First-principles data

compound	case	method	remark	result
Ir(111) surface with a 1/4 ML (2×2) oxygen overlayer in fcc hollow sites	surface Ir atom (bonded to 9 Ir, and to Cl of the adsorbate; 1.2 Å below the adsorbate-free surface's top heavy atom; one of 2 alike) beside reacted PCl3 (split into Cl2P (on Ir and O) and Cl (on Ir)), surface concentration Γ = 0.98 nm⁻²	r2SCAN on r2SCAN+rVV10 geometries	other products may be lower	ground-state Bader charge of Ir 0.06 e; Bader atomic charge q(Ir) in the core-hole final state, hole charge counted -0.10 e; range of initial-state Ir 4f7/2 core-level shifts among like atoms (max − min) 0.17 eV
Σ9 (111)/(-1-15)[1-10] asymmetric tilt grain boundary in CsCl-type NiAl	-	r²SCAN	not checked against measurements	grain boundary energy (γ$_{gb}$) 1.088 J/m²; V$_{exc}$ per unit area 0.34 angstrom